Compound  Space group  experimental value  Theory  Static k value
cubic MgSc$_2$O$_4$  Fd$\bar{3}$m, No. 227  -  r2SCAN  13.9
tetragonal LuNbO$_4$ (lutetium niobate)  I4$_1$/amd, No. 141  LuNbO4 (C2/c): static permittivity = 17.4 (ceramic, microwave frequency (GHz))  r2SCAN  15.2
tetragonal CsAuF$_2$  P4/mmm, No. 123  -  r2SCAN  5.3
monoclinic RbB$_2$F$_7$  C2, No. 5  -  r2SCAN  4.0